Calculations on Sr₂SnO₄ [Cmce] with MACE-MPA-0+D3(BJ) (machine-learned potential) (remark: without LO-TO splitting) yield a highest Γ-point phonon frequency of 736 1/cm.